At the r2SCAN meta-GGA level, monoclinic Ba₈Cu₁₂La₄O₂₇ in C2/m, monoclinic shows a heat of formation of -2.04 eV per atom.

According to r2SCAN meta-GGA, orthorhombic Al₆Co₅Pt in Cmmm, orthorhombic has a DOS(EF) of 0.21 per eV per atom.

According to r²SCAN+rVV10, orthorhombic I₄K₂Pb in Cmmm, orthorhombic has a ⟨V_Bader⟩(K) of 22.6 Å^3, a ⟨V_Bader⟩(Pb) of 27.4 Å^3 and a ⟨V_Bader⟩(I) of 56.9 Å^3.

At the r2SCAN meta-GGA level, Cu2ZnSiSe2S2 in C2 shows a Vzz(Cu) of -2.16 ×10²¹ V/m², a (Vxx − Vyy)/Vzz at the Cu site of 0.23, a size of the Cu NMR quadrupolar coupling CQ of 11.5 MHz, a highest ν_NQR(Cu) of 5.79 MHz, a Vzz(Zn) of 2.92 ×10²¹ V/m² and a (Vxx − Vyy)/Vzz at the Zn site of 0.03.

According to r2SCAN meta-GGA, orthorhombic Cs₄KO₁₂Pu₃ in Immm, orthorhombic has a net magnetic moment μ of 0.15 μ_B/atom.

At the r2SCAN meta-GGA level, ScGaS2 in P63/mmc shows an E_hull of 162 meV per atom, a cohesive energy per atom of 4.60 eV per atom and a density of 3.53 g/cm^3.

According to r2SCAN meta-GGA, cubic Co₂HfIn in Fm3̄m, cubic has an abs(m_spin) on Co (SOC) of 1.37 μ_B.

At the r2SCAN meta-GGA level, tetragonal AgCa₂Rh₅Si₂ in P4/mbm, tetragonal shows an orbital-resolved DOS at EF for Ca 3d (eV⁻¹ per Ca atom) of 0.17, an orbital-resolved DOS at EF for Rh 4d (eV⁻¹ per Rh atom) of 0.53, an orbital-resolved DOS at EF for Ag 4d (eV⁻¹ per Ag atom) of 0.096 and an orbital-resolved DOS at EF for Si 3p (eV⁻¹ per Si atom) of 0.35.

According to r2SCAN meta-GGA, tetragonal GeTiZr in P4/nmm, tetragonal has a bulk elastic modulus of 134 GPa.

At the r²SCAN+rVV10 level, monoclinic C₇H₆N₂O₈ in C2, monoclinic shows a shortest H–O distance of 0.97 Å, a shortest C–H distance of 1.08 Å, a shortest O–N distance of 1.22 Å, a shortest C–O distance of 1.24 Å and a dNN(C–C) of 1.38 Å.

At the r2SCAN meta-GGA level, monoclinic CS₅Ta₄ in C2/m, monoclinic shows a ρλ product along the least favorable axis of 490 ×10⁻¹⁶ Ω m².

According to r²SCAN+rVV10, monoclinic C₅H₇Br₃N₂ in P2₁/c, monoclinic has an electron occupation of the 2p subshell per carbon atom of 2.7, a carbon 2p band centre (filled states only, valence band top at zero) of -5.52 eV, an electron occupation of the 1s subshell per hydrogen atom of 0.6, a hydrogen 1s band centre (filled states only, valence band top at zero) of -5.63 eV, an electron occupation of the 2p subshell per nitrogen atom of 3.2 and a nitrogen 2p band centre (filled states only, valence band top at zero) of -6.56 eV.